- PtLaBN (P4/nmm): DFT-r2SCAN interband ε2 (3 eV) 6.9, interband ε2 (5 eV) 6.5
- Cs3Zn2PaO6 (P-3m1): DFT-r2SCAN electron density of states mass 1.9 m_e, effective density of conduction states at 300 K 6.5e+19 per cm³, distance to the next conduction band 0.75 eV, hole mass 2.0 m_e, hole density of states mass 3.4 m_e, effective density of valence states at 300 K 1.6e+20 per cm³
- Cr₂BaP₂ (I4/mmm): DFT-r2SCAN states at the Fermi level 0.52 per eV per atom
- PaPtK₂O₆ (Fm3̄m): DFT-r2SCAN field gradient Vzz (K) 0.00 ×10²¹ V/m², field gradient Vzz (Pt) 0.00 ×10²¹ V/m², field gradient Vzz (Pa) 0.00 ×10²¹ V/m², field gradient Vzz (O) 10.2 ×10²¹ V/m², field gradient's asymmetry (O) 0.00, quadrupole coupling size (O) 6.34 MHz
- C₁₉H₁₅ClN₂O (P1̄): r²SCAN+rVV10 electrons per atom (filled shells, C 2p) 2.8, band centre from the valence band top (filled shells, C 2p) -5.64 eV, electrons per atom (filled shells, H 1s) 0.7, band centre from the valence band top (filled shells, H 1s) -6.73 eV, electrons per atom (filled shells, O 2p) 4.1, band centre from the valence band top (filled shells, O 2p) -6.41 eV
- GdTlSe₂ (R3̄m): r²SCAN+rVV10 field gradient Vzz (Tl) -5.79 ×10²¹ V/m², field gradient's asymmetry (Tl) 0.00, field gradient Vzz (Gd) 2.22 ×10²¹ V/m², field gradient's asymmetry (Gd) 0.06, quadrupole coupling size (Gd) 68.0 MHz, highest NQR line (Gd) 34.0 MHz
- InYPo₂ (R3̄m): r²SCAN+rVV10 field gradient Vzz (Po) 11.2 ×10²¹ V/m², field gradient's asymmetry (Po) 0.00
- AgY₃SiSe₇ (P6₃): DFT-HSE06 calculated band gap 2.4 eV
- AuPd₅Se₈ (F4̄3m): DFT-r2SCAN plasma frequency 2.73 eV, rms Fermi velocity 3.48 ×10⁵ m/s, resistivity times mean free path 24.5 ×10⁻¹⁶ Ω m²
- FeCr₅ (Cmmm): DFT-r2SCAN magnetisation 0.32 T, spin polarisation at Fermi level 34 %
- Ag₃ZrHf (P4/nmm): DFT-r2SCAN log moment slope with log volume 0.94, hydrostatic bulk modulus 123 GPa
- InUCl4 (C2/c): r²SCAN+U net magnetic moment 0.5 μB per atom